Simulation summary

formula & symmetry & theory & remark & highest zone-center phonon frequency [cm⁻¹] \\
\hline
tetragonal GaNa2 & I4/mcm & MACE-MPA-0 (machine-learned potential) & without LO-TO splitting & 157 \\
Cd2GaIn3O8 & R-3m & MACE-MPA-0 (machine-learned potential) & without LO-TO splitting & 590 \\